DFT results

- rhombohedral O6SnTiZn2 (R3): r2SCAN+D3(BJ) formation energy -2.19 eV per atom